{"formula": "orthorhombic (Pca2_1) Hf0.5Zr0.5O2(001) ferroelectric capacitor with Mo(110) electrodes at zero bias", "case": "film 8 cation planes thick, ordered alloying, bcc Mo at the film's in-plane lattice constant, sharp monodomain, cubic fluorite reference for P, P oriented bottom to top, one H interstitial between cation planes 6 and 7 (bottom-up count), one per 79 Å², neutral supercell, planes counted from the interface at the tail of the polarization", "xc": "r2SCAN+rVV10", "remark": "not checked against measurements", "density of states at the Fermi level in cation plane 1 [per eV per cation]": 0.098, "density of states at the Fermi level in cation plane 2 [per eV per cation]": 0.0062, "density of states at the Fermi level in cation plane 3 [per eV per cation]": 0.00034, "density of states at the Fermi level in cation plane 4 [per eV per cation]": 3e-05, "density of states at the Fermi level in cation plane 5 [per eV per cation]": 5.4e-05, "density of states at the Fermi level in cation plane 6 [per eV per cation]": 0.00082}